an Si2N• center near the Si4O5N2/Si(001) interface (4.6 Å into the amorphous Si4O5N2 from interface 2, total charge 0, reaction: N• + H2 → N-H + H) was studied in r2SCAN+rVV10 + transition-state theory with a kT/h prefactor (remark: one path at one site in one model; not checked against measurements), where its base-10 logarithm of the reverse rate constant (s⁻¹) including zero-point energy at 125 °C equals 5.8 and its base-10 logarithm of the reverse rate constant (s⁻¹) including zero-point energy at 400 °C equals 8.9.
An O atom (bonded to 2 Si at 1.63 Å with an angle of 155°; 1.0 Å into the amorphous SiO2 from the interface) in a stack of amorphous La2O3 film on amorphous SiO2 was studied in PBEsol ΔSCF on HSE06 geometries (remark: atoms' shifts narrowly missed their lab check; one small model of the interface; includes this model's interface dipole), where its oxygen 1s binding energy minus its average over the interior of the amorphous La2O3 layer equals 3.24 eV, its initial-state O 1s CLS (vs. a-La2O3 interior average) equals 1.52 eV and its O 1s final-state shift vs. the mean BE inside the a-La2O3 layer equals 1.72 eV.
Within r2SCAN-D4//ωB97X-D3(BJ), gaseous SiBrI (name: bromoiodosilylene) (remark: not checked against measurements) is found to have an electron affinity at the fixed neutral geometry of 1.47 eV, an EA_adiab of 1.76 eV and a vertical detachment energy (VDE) of the anion of 1.85 eV.
Ru_{i} in monoclinic HfO2 (charge +2, spin 1, about Ci symmetry, nucleus: O with 4 Hf at 2.18 to 2.29 Å, 2.64 Å from the atom with the most spin, mean of 2 alike) was studied in PBEsol on HSE06 geometries (remark: the ground state is unsure), where its ¹⁷O A_iso equals -21.2 MHz, its anisotropic ¹⁷O hyperfine coupling constant b (A∥ = a + 2b) equals -5.73 MHz and its atomic spin population (Voronoi partitioning) equals 0.081 electrons.
Within r2SCAN on r2SCAN+rVV10 geometries, a C atom (bonded to H, 2 C and Ir; one of 7 alike) of intact adsorbed (1,3-cyclohexadiene)(methylcyclopentadienyl)iridium on O-covered Ir(111) (0.25 ML, fcc sites, 2×2) (adsorbed at an areal density of 0.98/nm²) is found to have a ground-state Bader charge of C of -0.09 e, a final-state partial charge on C from Bader analysis, including the charge of the core hole of -1.21 e, a Bader electron gain ΔN of the adsorbate in response to core ionization (overestimates the transferred charge) of 0.59 and a spread of initial-state C 1s binding-energy shifts over like sites (maximum minus minimum) of 0.58 eV.
Ca-Hf co-doped wurtzite AlN with 8.33% Ca and 8.33% Hf on the cation sites ((0001) film, -1% biaxial strain, one Al40Ca4Hf4N48 SQS) was studied in LDA (remark: not checked against measurements), where its static dielectric constant in the c-plane, strain-clamped equals 8.97 and its static dielectric constant along c at fixed strain equals 11.15.
Within HSE06, Al on Mo's site in a stack of monoclinic HfO2(010) between Mo(110) electrodes (interface 1, electrode-side interfacial plane, coordination 10 Mo + 1 O, 9.4×10^13 cm^-2) (remark: one site in one model; only its sign was checked against measurements) is found to have a shift in electron barrier height (positive if the EWF increases) of 0.02 eV.
Within LAK on r2SCAN geometries, a Ga atom (neighbours O at 1.86, 1.89 and 1.92 Å; H at 1.54 Å; nearest metal Ga at 2.75 Å; 1.54 Å from the defect) at an O vacancy holding one H (charge -1; as H on metal; the missing O was bonded to 3 In and 1 Ga; nearest metals Ga at 1.9 Å, In at 2.6 Å, In at 2.7 Å, In at 3.1 Å and Ga at 3.2 Å) in low-density a-InGaZnO4 (ρ = 5.53 g/cm³) (remark: such values missed their lab check; a learned potential made the glass; metals trap two of the electrons, and in HSE06 such forms are almost never as stable as charge +1; includes a lasting rearrangement of the glass) is found to have a quadrupole interaction constant C_Q of the ⁷¹Ga nucleus of -33.6 MHz and a quadrupolar asymmetry parameter ηQ of 0.42.
Ga_{Si} in beta-N4Si3 (in the q = -1 charge state) was studied in r²SCAN, where its on-site IFC of Ga (softest axis) equals 21.9 eV/Å², its Ga self-force constant in the principal direction of intermediate stiffness equals 24.2 eV/Å² and its largest eigenvalue of the on-site force-constant matrix of Ga equals 27.6 eV/Å².
Within r²SCAN, amorphous indium gallium oxide (In:Ga = 1:1 in atomic ratio) with interstitial hydrogen (q = -1, hydroxyl site: O coordinated by Ga (2.01 Å), In (2.13 Å), In (2.44 Å), next O 1.77 Å away from H) (remark: a learned potential made the glass; this method's wavenumbers just missed their lab check) is found to have a harmonic O–H stretch wavenumber of 3330 1/cm, an O-H bond length of 0.982 Å and a H Bader charge of 0.59 e.
Within HSE06, the H_{i}-N_{i} complex in 4H-CSi (4H polytype, charge +1, spin 1/2, about Cs symmetry, nucleus: Si with 1 N at 1.77 Å and 3 C at 1.82 to 1.88 Å, 1.77 Å from the atom with the most spin) is found to have an atomic spin population (Voronoi partitioning) of 0.005 electrons, a site-projected net spin of s character (PAW sphere) of -0.002 electrons, a p-orbital spin population in the atom's PAW sphere of -0.005 electrons and a Nd↑ − Nd↓ in the atom's PAW sphere of 0.006 electrons.
Within rev-vdW-DF2, Co(CH3NC(CH3)NCH2) adsorbed on Co(0001) is found to have a q_ads (Bader) of -0.35 e, a work function change upon adsorption at one adsorbate per 0.85 nm² of -1.60 eV and a highest harmonic wavenumber of the adsorbate of 3058 1/cm.
BN on tetragonal MoSi2(112) with Si termination was studied in rev-vdW-DF2 (remark: this method missed its lab check), where its formation energy w.r.t. BH3(g) + NH3(g) + H2(g) equals -0.55 eV.
The etch step *Al + *OH + HF(g) + H2O(g) → *Al-F + H2O(g) + H2O(g) (HF turning OH into H2O, with H2O as the proton's relay) on AlN(0001), with OH on three in four of the top Al atoms and H2O on the rest (1.00 nm² cell) was studied in HSE06-D3(BJ)//r2SCAN+rVV10 (remark: one edge is a state of the slab's back; other bonds change too; the polar slab has an unscreened field; the surface is metastable, as it has a lower form), where its calculated Eg (thin slab with surface states, after the step, any gaseous product desorbed) equals 4.02 eV, its E_HOMO − E_vac of the slab (after the step, any gaseous product desorbed) equals -7.71 eV and its lowest unoccupied energy level of the slab relative to vacuum after the reaction step and removal of any gaseous product equals -3.69 eV.
Within r2SCAN+rVV10//rev-vdW-DF2, the reaction Co(CH3C(O)CHC(CH2)O)* → Co* + CH3C(O)CHC(CH2)O* on Co/Si-terminated CoSi(100) (remark: this method puts whole depositions too far uphill; the energy of spin polarization is rev-vdW-DF2's; the slab's lower magnetic state isn't used) is found to have a reaction energy with each species adsorbed separately of 0.66 eV.
Sn-doped orthorhombic Pbcn HfO2 with 37.5% of cation sites doped (zero external stress, random alloy modelled by one Hf20Sn12O64 SQS) was studied in r2SCAN+rVV10 (remark: not checked against measurements), where its pseudocubic short-axis length equals 4.856 Å, its intermediate axis length of the pseudocubic unit cell equals 5.202 Å and its longest pseudocubic lattice constant equals 5.708 Å.
Within r2SCAN+rVV10, SiMe3Cl adsorbed on hydroxylated wurtzite ZnO(0001), with 5.6 bridging OH per nm² (molecular adsorption, coverage 0.92 nm⁻²) (remark: the slab has an unscreened polarization field; at best metastable, as a reacted form is lower in r2SCAN+rVV10) is found to have a surface deformation energy of 0.01 eV, an adsorbate deformation energy of 0.01 eV, an adsorbate-surface interaction energy relative to the deformed fragments of -0.66 eV and a nonlocal correlation contribution to the adsorption energy (dispersion) of -0.36 eV.
an adatom of H on free-standing monolayer WS2 (2H) under 2% biaxial compression was studied in HSE06 (remark: not checked against measurements), where its defect formation energy in the neutral charge state, with the chemical potential set by H2 gas equals 1.97 eV.
Within r²SCAN, F_{i} in alpha-quartz O2Si (charge 0, C1 symmetry, atom: the defect's F, with 1 Si as neighbours) is found to have a largest principal self-force constant with all other atoms frozen of 28.2 eV/Å², a middle eigenvalue of the on-site force-constant matrix with all other atoms held fixed of 5.89 eV/Å² and an on-site force constant along the softest direction (all other atoms fixed) of 5.50 eV/Å².
atomic Al adsorbed on Ru(0001) was studied in rev-vdW-DF2, where its q_ads (Bader) equals 1.02 e, its work function change upon adsorption at one adsorbate per 1.02 nm² equals -0.40 eV and its highest harmonic wavenumber of the adsorbate equals 295 1/cm.
a single Sb adatom on graphene (unreacted with the surface) was studied in rev-vdW-DF2 (remark: the same calculation in r2SCAN+rVV10 missed its lab check), where its E_bind vs. free atom (> 0 if bound) equals 0.18 eV.
Vacancy-mediated migration of Al in tetragonal Ti2N (titanium nitride) [P42/mnm, #136] (substitutional on the Ti site, paired with V_Ti) was studied in RPBE on r2SCAN geometries (remark: the same calculation in r2SCAN missed its lab check), where its Ea for diffusion at constant cv equals 1.97 eV.
Within r2SCAN+rVV10//rev-vdW-DF2, the elementary step *AlH → *Al + *H on Cu(111) (remark: this method puts whole depositions too far uphill) is found to have a reaction energy with each species adsorbed separately of 0.21 eV.
Within ωB97M-V/C-PCM//B3LYP-D4, H3O⁺-assisted Si–O bond scission of Si(OH)3-OH by aqueous H3PO4 (explicit solvation by 3 extra waters, 1 molar etchant in preassociated form, associative channel) (remark: this method missed its lab check; the change with temperature is unreliable) is found to have a base-10 logarithm of the per-bond Eyring rate in s⁻¹ at 80 °C and a pre-associated etchant concentration of 1 mol L⁻¹ of 4.1 and a base-10 logarithm of the per-bond Eyring rate in s⁻¹ at 160 °C and a pre-associated etchant concentration of 1 mol L⁻¹ of 3.9.
Within DD-PBE0, a-In-Ga-Zn-O (In:Ga:Zn = 1:1:4) containing an H_i defect (mean across sites) (remark: a learned potential made the glass; not checked against measurements) is found to have a lowest barrier for a single proton hop to another O in the +1 charge state of 0.64 eV.
cleavage of hydrogen from surface-bound SiHOH, with SiOH and H both staying adsorbed, on Mo5Si3(110) terminated by silicon was studied in harmonic transition-state theory on rev-vdW-DF2 (remark: this method missed its lab check on barriers; the barrier may be too low, as DFT didn't follow the whole path), where its lg(k_fwd/s⁻¹) at 200 °C equals 7.7, its lg(k_fwd/s⁻¹) at 300 °C equals 8.6, its lg(k_fwd/s⁻¹) at 400 °C equals 9.2 and its log10 of the reverse rate constant in s⁻¹ at 300 °C, per site at unit coverages equals 6.0.
Within r2SCAN+SOC + a Boltzmann size-effect model, L12 InMg3 [Pm-3m, #221] (grain-boundary-free, perfectly rough surfaces (p = 0), orientationally averaged) (remark: not checked against measurements; its bulk resistivity comes from a calculation that missed its lab check) is found to have a line resistivity at 295 K (5 nm CD, aspect ratio 1) of 25.7 μΩ cm, a line resistivity at 295 K (10 nm CD, aspect ratio 1) of 16.0 μΩ cm, a line resistivity at 295 K (20 nm CD, aspect ratio 1) of 11.0 μΩ cm and a line resistivity at 295 K (50 nm CD, aspect ratio 1) of 8.10 μΩ cm.
A free-standing 2.35 nm thick (110) film of Nb [Im-3m] (10 atomic layers) was studied in RPBE on rescaled r2SCAN geometries (remark: this method missed its lab check on elements' work functions), where its Φ equals 4.36 eV.
Within harmonic transition-state theory on r2SCAN+rVV10//rev-vdW-DF2, the elementary step O2* → 2 O* on CoSi2(110) with mixed Co/Si termination (remark: the same calculation in rev-vdW-DF2 missed its lab check on barriers; it probably has a faster way to split) is found to have a lg(k_fwd/s⁻¹) at 200 °C of 12.3, a lg(k_fwd/s⁻¹) at 300 °C of 12.5, a lg(k_fwd/s⁻¹) at 400 °C of 12.6, a log10 of the reverse rate constant in s⁻¹ at 300 °C, per site at unit coverages of -27.1 and a log10 of the reaction probability per gas-surface collision at 300 °C of 0.0.
aqueous C5H12NO2S⁺ (singlet, protonated at amine N and carboxyl O; ligand, in any protonation state: L-methioninate) was studied in ωB97M-V/SMD//B3LYP-D4 with 12 explicit outer waters, where its mean total intrinsic atomic orbital (IAO) charge of the outer-shell waters equals 0.19 e.
scandium-doped HfO2, monoclinic P21/c polymorph, 12.5% cation-site substitution, 3.12% of O sites vacant as compensation (zero external stress, random alloy modelled by one Hf28Sc4O62 SQS) was studied in LDA (remark: not checked against measurements), where its ⟨ε∞⟩ equals 4.90.
gaseous RuI(CO)2⁻ (singlet, anion of: dicarbonyliodoruthenium) was studied in ωB97X-D3(BJ), where its zero-point energy correction equals 0.472 eV, its harmonic frequency of the softest vibrational mode equals 22 1/cm and its harmonic wavenumber of the highest-frequency mode equals 2026 1/cm.